orthorhombic tantalum platinum telluride TaPtTe5 (Cmcm), free-standing 2D crystal, 2-layer slab | DFT (LDA) | work function: 4.9 eV